Calculated properties

When a neutral Rh vacancy in RuRh2Co (P4/mmm) (32-atom cell) is calculated with r2SCAN meta-GGA, the electronic DOS in a window of about ±0.4 eV centered on the Fermi energy is 1.046 states/eV per atom, the near-E_F spin polarization is -22.41 %, the total magnetic moment per cell is 20.6 μ_B and the max. atomic spin moment m_s is 2.216 μ_B.
We ran r2SCAN meta-GGA on the Cd_i^0 defect in monoclinic Cd5ZnS3Te3 (Cm, no. 8) (36-atom supercell, elemental reference states) and found that its ΔE_f is 2.1 eV.
We ran HISS on the (0 0 1) face of monoclinic Sc2NO (C2/c, no. 15) (film 6.7 angstroms in thickness) (remark: doubtful: it includes the strain energy of another functional's geometry) and found that its surface energy σ is 1.4 J/m^2.
When Sb substituting for Pd (site 2 of 2) in D024 TiPd3 (P63/mmc) (1 in 36) is calculated with HSE06 hybrid DFT, the electronic DOS in a window of about ±0.4 eV centered on the Fermi energy is 0.461 states/eV per atom.
When monoclinic SrV2O6 (C2/m, no. 12) is calculated with r2SCAN meta-GGA, the lattice constant a is 9.292 Å, the b-axis lattice constant is 3.635 Å, the c lattice constant is 7.394 Å, the calculated density is 4.026 g cm⁻³, the nearest-neighbor distance averaged over all atoms is 1.802 Å and the conventional-cell β is 109.4 degrees.
When the (1 0 0) face of orthorhombic LaCo2AsN (Cmcm, no. 63) (film 5.6 angstroms in thickness) is calculated with WC (remark: doubtful: it includes the strain energy of another functional's geometry), the surface energy σ is 1.8 J/m^2.
We ran r2SCAN meta-GGA on tetragonal TbZrSb (I4/mmm, no. 139) and found that its computed E_gap is 0.0 eV.
We ran r2SCAN meta-GGA on the (11-20) face of rhombohedral SnGeSeTe (R3m, no. 160) (film 6.3 angstroms in thickness) and found that its E_vac − E_CBM is 4.2 eV.
When the Vac_Nb^0 defect (site 2 of 3) in trigonal Nb10Ge7 (P-31m, no. 162) (periodic cell with 34 atoms) is calculated with DFT (PBEsol), the electronic DOS in a window of about ±0.4 eV centered on the Fermi energy is 0.553 states/eV per atom.
We ran r2SCAN+SOC on orthorhombic Yb3Co (Pnma, no. 62) and found that its electronic DOS in a window of about ±0.4 eV centered on the Fermi energy is 0.636 states/eV per atom.
We ran DFT (PBEsol) on the Vac_Te^0 defect in cubic Zr7Te (Fm-3m, no. 225) (periodic cell with 32 atoms) and found that its electronic DOS in a window of about ±0.4 eV centered on the Fermi energy is 1.282 states/eV per atom.
When a neutral Mo vacancy (14-fold site) in Mo4Cr3 (P6/mmm) (28-atom cell) is calculated with r2SCAN meta-GGA, the electronic DOS in a window of about ±0.4 eV centered on the Fermi energy is 0.910 states/eV per atom.
We ran vdW-DF-cx on the (10-10) face of hexagonal Zr3Co2PdAl3 (P-62m, no. 189) (film 6.0 angstroms in thickness) (remark: doubtful: it includes the strain energy of another functional's geometry) and found that its surface energy σ is 2.6 J/m^2.
We ran BEEF-vdW on the N_C^0 defect in hexagonal VW2CN2 (P-6m2, no. 187) (24-atom supercell, elemental reference states) and found that its ΔE_f is 0.5 eV.
When the Pb_Al defect in rhombohedral InAlTe3 (R3m, no. 160) (site fraction 1/7) is calculated with HSE06 hybrid DFT (remark: doubtful: the result may have an error that comes from the set-up or the analysis), the electronic DOS in a window of about ±0.4 eV centered on the Fermi energy is 0.287 states/eV per atom.
When the N_S defect (site 4 of 8) in triclinic Ta2WSnS8 (P1, no. 1) (site fraction 1/16) is calculated with rVV10, the electronic DOS in a window of about ±0.4 eV centered on the Fermi energy is 0.332 states/eV per atom.
We ran DFT (PBEsol) on the Cd_Al defect in monoclinic ScInAl2N4 (C2/m, no. 12) (site fraction 1/8) (remark: doubtful) and found that its total magnetic moment per cell is 0.201 μ_B and its max. atomic spin moment m_s is 0.034 μ_B.
We ran HSE06 hybrid DFT on the (1 0 0) face of tetragonal Ta7Mo (I4/mmm, no. 139) (film 4.6 angstroms in thickness) and found that its vacuum work function is 4.7 eV.
We ran DFT (PBEsol) on the Gd_Y defect in hexagonal YSi2 (site fraction 1/8) and found that its lattice constant a is 4.072 Å, its c lattice constant is 3.893 Å, its mean dopant-site bond length (CN = 12) is 3.055 Å and its ΔV_atom/V_atom is 0.061 %.
We ran PBEsol+DMFT on Ga substituting for Al in WFe2Al (P4/mmm) (1 in 8) (remark: doubtful: the result may owe much to the strain of another method's geometry) and found that its highest long-lived on-site d-electron moment in the paramagnetic (PM) phase is 0.531 μ_B and its largest instantaneous d-shell moment m_inst is 1.759 μ_B.
When the Vac_Ni^0 defect in tetragonal La2Ni2Sn (P4/mbm, no. 127) (30-atom supercell, elemental reference states) is calculated with DFT (PBEsol), the ΔE_f is 0.4 eV.
We ran HSE06 hybrid DFT on the (1 1 0) face of tetragonal Nb8W (I4/mmm, no. 139) (film 6.9 angstroms in thickness) and found that its electronic DOS in a window of about ±0.2 eV centered on the Fermi energy is 0.941 states/eV per atom.
When tetragonal BaScZn2 (P4/mmm, no. 123) is calculated with r2SCAN meta-GGA, the lattice constant a is 3.590 Å, the c lattice constant is 7.640 Å, the calculated density is 5.278 g cm⁻³, the nearest-neighbor distance averaged over all atoms is 2.976 Å and the smallest interatomic separation is 2.746 Å.
We ran HISS on the (0 1 0) face of monoclinic Cs2SrZn2S4 (C2/m, no. 12) (film 8.1 angstroms in thickness) (remark: doubtful: it includes the strain energy of another functional's geometry) and found that its surface energy σ is 0.5 J/m^2.